Calculated properties

1. bare ruthenium(0001), reaction HfCl4 → HfCl3* + Cl* at a full inhibitor layer of N,N-dimethylaniline (bound by PhNMe2 → C8H10N* + ½ H2; 1.9 per nm²), less one molecule per cell,, slab cell with a surface area of 1.57 nm²: rev-vdW-DF2//r2SCAN+rVV10 (remark: not checked against measurements) ΔE, separated reactants → adsorbed products -2.73 eV
2. the reaction MoH2(EtCp)2* → MoH2(EtCp)* + (EtCp)* on Mo(110): r2SCAN+rVV10//rev-vdW-DF2 (remark: this method puts whole depositions too far uphill) energy change of the surface reaction, each species adsorbed on its own -0.45 eV